Computed values

tetragonal Rb2NaCmF6 in I4/m by r2SCAN meta-GGA → Rb 4p electron count per atom (filled states) 6.0, occupied Rb 4p band center relative to the valence band maximum -9.56 eV, Cm 6d electron count per atom (filled states) 1.0, occupied Cm 6d band center relative to the VBM -3.86 eV, Cm 5f electron count per atom (filled states) 7.1, occupied Cm 5f band center relative to the VBM -0.42 eV
orthorhombic La4SnBiO in Cmcm by r2SCAN+rVV10 → La 5d electron count per atom (filled states) 1.9, centre of gravity of the occupied La 5d states with respect to the Fermi energy -2.00 eV, La 4f electron count per atom (filled states) 0.2, centre of gravity of the occupied La 4f states with respect to the Fermi energy -2.05 eV, Sn 5s electron count per atom (filled states) 1.4, centre of gravity of the occupied Sn 5s states with respect to the Fermi energy -6.94 eV
monoclinic La6GeBi2Te3 in C2/m by r2SCAN+rVV10 → La 5d electron count per atom (filled states) 2.0, La 4f electron count per atom (filled states) 0.2, centre of gravity of the occupied La 4f states with respect to the Fermi energy -1.93 eV, Ge 4s electron count per atom (filled states) 1.4, centre of gravity of the occupied Ge 4s states with respect to the Fermi energy -7.69 eV, Ge 4p electron count per atom (filled states) 3.1
Mg3In4Sn2 in C2/c by r2SCAN meta-GGA → In 5s electron count per atom (filled states) 1.4, centre of gravity of the occupied In 5s states with respect to the Fermi energy -5.02 eV, In 5p electron count per atom (filled states) 2.3, centre of gravity of the occupied In 5p states with respect to the Fermi energy -3.33 eV, Sn 5s electron count per atom (filled states) 1.6, centre of gravity of the occupied Sn 5s states with respect to the Fermi energy -6.84 eV
tetragonal MnPd9Ga2 in P4/mmm by r2SCAN meta-GGA → Ga 4p electron count per atom (filled states) 2.0, centre of gravity of the occupied Ga 4p states with respect to the Fermi energy -3.88 eV
tetragonal Fe2NiGaN in P4/mmm by r2SCAN meta-GGA → Fe 3d electron count per atom (filled states) 6.7, centre of gravity of the occupied Fe 3d states with respect to the Fermi energy -3.02 eV, Ni 3d electron count per atom (filled states) 8.8, centre of gravity of the occupied Ni 3d states with respect to the Fermi energy -2.35 eV, Ga 4s electron count per atom (filled states) 1.3, centre of gravity of the occupied Ga 4s states with respect to the Fermi energy -7.90 eV
La3RhPd2InSn2 in Amm2 by r2SCAN meta-GGA → La 5d electron count per atom (filled states) 2.1, centre of gravity of the occupied La 5d states with respect to the Fermi energy -2.23 eV, La 4f electron count per atom (filled states) 0.2, centre of gravity of the occupied La 4f states with respect to the Fermi energy -1.67 eV, Rh 4d electron count per atom (filled states) 8.4, centre of gravity of the occupied Rh 4d states with respect to the Fermi energy -2.22 eV
La8RhSb2 in C2/m by r2SCAN meta-GGA → La 5d electron count per atom (filled states) 2.2, centre of gravity of the occupied La 5d states with respect to the Fermi energy -1.43 eV, La 4f electron count per atom (filled states) 0.1, centre of gravity of the occupied La 4f states with respect to the Fermi energy -1.36 eV, Rh 4d electron count per atom (filled states) 8.3, centre of gravity of the occupied Rh 4d states with respect to the Fermi energy -2.80 eV
triclinic CsB9H14 in P-1 by r2SCAN meta-GGA → Cs 5p electron count per atom (filled states) 6.0, occupied Cs 5p band center relative to the valence band maximum -7.37 eV, B 2p electron count per atom (filled states) 2.5, occupied B 2p band center relative to the valence band maximum -3.70 eV, H 1s electron count per atom (filled states) 0.9, occupied H 1s band center relative to the valence band maximum -3.90 eV
orthorhombic VCoNiPt in Pmmm by r2SCAN meta-GGA → Pt 5d electron count per atom (filled states) 8.9, centre of gravity of the occupied Pt 5d states with respect to the Fermi energy -4.64 eV
trigonal ZnTaNbO6 in P-31c by r2SCAN meta-GGA → O 2p electron count per atom (filled states) 4.9, occupied O 2p band center relative to the valence band maximum -2.31 eV
Li2CrHfS4 in P2/m by r2SCAN meta-GGA → Cr 3d electron count per atom (filled states) 4.7, centre of gravity of the occupied Cr 3d states with respect to the Fermi energy -2.31 eV, Hf 5d electron count per atom (filled states) 2.6, S 3p electron count per atom (filled states) 4.9, centre of gravity of the occupied S 3p states with respect to the Fermi energy -4.17 eV
YZrNi8B2 in P6/mmm by r2SCAN meta-GGA → Y 4d electron count per atom (filled states) 2.3, centre of gravity of the occupied Y 4d states with respect to the Fermi energy -2.70 eV, Zr 4d electron count per atom (filled states) 3.0, centre of gravity of the occupied Zr 4d states with respect to the Fermi energy -3.20 eV, Ni 3d electron count per atom (filled states) 8.8, centre of gravity of the occupied Ni 3d states with respect to the Fermi energy -2.31 eV
orthorhombic MgPdIn in Pnma by r2SCAN meta-GGA → Pd 4d electron count per atom (filled states) 9.5, centre of gravity of the occupied Pd 4d states with respect to the Fermi energy -3.30 eV, In 5s electron count per atom (filled states) 1.3, centre of gravity of the occupied In 5s states with respect to the Fermi energy -5.85 eV, In 5p electron count per atom (filled states) 2.6, centre of gravity of the occupied In 5p states with respect to the Fermi energy -2.97 eV
NaCl-type ErBi by r2SCAN+rVV10 → Er 5d electron count per atom (filled states) 2.0, Bi 6s electron count per atom (filled states) 1.6, centre of gravity of the occupied Bi 6s states with respect to the Fermi energy -10.97 eV, Bi 6p electron count per atom (filled states) 3.9, centre of gravity of the occupied Bi 6p states with respect to the Fermi energy -2.46 eV
ScPd6Ga2 in C2/m by r2SCAN meta-GGA → Sc 3d electron count per atom (filled states) 1.7, centre of gravity of the occupied Sc 3d states with respect to the Fermi energy -2.89 eV, Pd 4d electron count per atom (filled states) 9.3, centre of gravity of the occupied Pd 4d states with respect to the Fermi energy -3.04 eV, Ga 4s electron count per atom (filled states) 1.2, centre of gravity of the occupied Ga 4s states with respect to the Fermi energy -7.19 eV
RbMnTc2O8 in P-3 by r2SCAN meta-GGA → Rb 4p electron count per atom (filled states) 6.0, centre of gravity of the occupied Rb 4p states with respect to the Fermi energy -11.40 eV, Mn 3d electron count per atom (filled states) 5.1, centre of gravity of the occupied Mn 3d states with respect to the Fermi energy -2.91 eV, Tc 4d electron count per atom (filled states) 4.4, centre of gravity of the occupied Tc 4d states with respect to the Fermi energy -7.26 eV
orthorhombic Sr3In8 in Immm by r2SCAN meta-GGA → In 5s electron count per atom (filled states) 1.1, centre of gravity of the occupied In 5s states with respect to the Fermi energy -5.89 eV, In 5p electron count per atom (filled states) 2.4, centre of gravity of the occupied In 5p states with respect to the Fermi energy -2.53 eV
monoclinic V2FeGe in P2_1/m by r2SCAN meta-GGA → V 3d electron count per atom (filled states) 4.0, centre of gravity of the occupied V 3d states with respect to the Fermi energy -1.96 eV, Fe 3d electron count per atom (filled states) 6.8, centre of gravity of the occupied Fe 3d states with respect to the Fermi energy -2.60 eV, Ge 4s electron count per atom (filled states) 1.4, centre of gravity of the occupied Ge 4s states with respect to the Fermi energy -9.86 eV
orthorhombic YNb2N4 in Cmcm by r2SCAN meta-GGA → Y 4d electron count per atom (filled states) 1.4, centre of gravity of the occupied Y 4d states with respect to the Fermi energy -4.36 eV, Nb 4d electron count per atom (filled states) 3.0, centre of gravity of the occupied Nb 4d states with respect to the Fermi energy -4.94 eV, N 2p electron count per atom (filled states) 4.1, centre of gravity of the occupied N 2p states with respect to the Fermi energy -4.33 eV
hexagonal KLiBeF4 in P6_3 by r2SCAN meta-GGA → K 3p electron count per atom (filled states) 6.0, occupied K 3p band center relative to the valence band maximum -9.22 eV, F 2p electron count per atom (filled states) 5.7, occupied F 2p band center relative to the valence band maximum -1.23 eV
tetragonal Rb2GeI2Cl2 in I4/mmm by r2SCAN+rVV10 → Rb 4p electron count per atom (filled states) 6.0, occupied Rb 4p band center relative to the valence band maximum -10.68 eV, Ge 4s electron count per atom (filled states) 1.9, occupied Ge 4s band center relative to the valence band maximum -6.74 eV, Ge 4p electron count per atom (filled states) 1.7, I 5p electron count per atom (filled states) 5.5
orthorhombic LaCeNi2Ge4 in Amm2 by r2SCAN meta-GGA → Ge 4p electron count per atom (filled states) 2.8, centre of gravity of the occupied Ge 4p states with respect to the Fermi energy -3.12 eV
Sr2MgNi16 in R3m by r2SCAN meta-GGA → Ni 3d electron count per atom (filled states) 8.9, centre of gravity of the occupied Ni 3d states with respect to the Fermi energy -2.01 eV
La2Rh2Cu in Immm by r2SCAN meta-GGA → La 5d electron count per atom (filled states) 2.2, centre of gravity of the occupied La 5d states with respect to the Fermi energy -2.53 eV, La 4f electron count per atom (filled states) 0.2, centre of gravity of the occupied La 4f states with respect to the Fermi energy -2.10 eV, Rh 4d electron count per atom (filled states) 8.4, centre of gravity of the occupied Rh 4d states with respect to the Fermi energy -2.46 eV
tetragonal BeMnGa4Se8 in P-4 by r2SCAN meta-GGA → Mn 3d electron count per atom (filled states) 5.3, occupied Mn 3d band center relative to the valence band maximum -2.50 eV, Ga 4s electron count per atom (filled states) 1.0, occupied Ga 4s band center relative to the valence band maximum -7.04 eV, Ga 4p electron count per atom (filled states) 1.7, Se 4p electron count per atom (filled states) 4.5
orthorhombic LaNi4Ir in Cmmm by r2SCAN meta-GGA → La 5d electron count per atom (filled states) 2.4, centre of gravity of the occupied La 5d states with respect to the Fermi energy -2.95 eV, La 4f electron count per atom (filled states) 0.3, centre of gravity of the occupied La 4f states with respect to the Fermi energy -1.85 eV, Ni 3d electron count per atom (filled states) 8.8, centre of gravity of the occupied Ni 3d states with respect to the Fermi energy -1.87 eV
monoclinic La3AlSn in C2/m by r2SCAN meta-GGA → La 5d electron count per atom (filled states) 2.1, centre of gravity of the occupied La 5d states with respect to the Fermi energy -1.29 eV, La 4f electron count per atom (filled states) 0.1, centre of gravity of the occupied La 4f states with respect to the Fermi energy -0.93 eV, Al 3p electron count per atom (filled states) 2.2, centre of gravity of the occupied Al 3p states with respect to the Fermi energy -1.51 eV
rhombohedral K4PbPu3O12 in R-3 by r2SCAN+U → Pu 6d electron count per atom (filled states) 1.6, occupied Pu 6d band center relative to the valence band maximum -3.46 eV, Pu 5f electron count per atom (filled states) 4.7, occupied Pu 5f band center relative to the valence band maximum -1.99 eV, O 2p electron count per atom (filled states) 4.6, occupied O 2p band center relative to the valence band maximum -2.54 eV
monoclinic Ba2Pt6AlGe in C2/m by r2SCAN meta-GGA → Ba 5p electron count per atom (filled states) 6.0, centre of gravity of the occupied Ba 5p states with respect to the Fermi energy -13.06 eV, Pt 5d electron count per atom (filled states) 9.2, centre of gravity of the occupied Pt 5d states with respect to the Fermi energy -2.91 eV, Al 3p electron count per atom (filled states) 2.3, centre of gravity of the occupied Al 3p states with respect to the Fermi energy -3.28 eV
monoclinic SiPN3 in Cc by r2SCAN meta-GGA → Si 3p electron count per atom (filled states) 1.2, occupied Si 3p band center relative to the valence band maximum -5.82 eV, P 3p electron count per atom (filled states) 1.4, occupied P 3p band center relative to the valence band maximum -6.73 eV, N 2p electron count per atom (filled states) 4.5, occupied N 2p band center relative to the valence band maximum -4.06 eV
La3Ag9Al2 in Immm by r2SCAN meta-GGA → La 5d electron count per atom (filled states) 2.3, centre of gravity of the occupied La 5d states with respect to the Fermi energy -2.20 eV, La 4f electron count per atom (filled states) 0.2, centre of gravity of the occupied La 4f states with respect to the Fermi energy -1.86 eV, Ag 4d electron count per atom (filled states) 9.8, centre of gravity of the occupied Ag 4d states with respect to the Fermi energy -5.12 eV